Computed values

## lanthanum triiodide (Cmcm)
r2SCAN+rVV10 results
mean electron mass within the layers: 1.40 mₑ

## GaGeSe (P63mc)
r2SCAN+rVV10 results
mean electron mass within the layers: 0.12 mₑ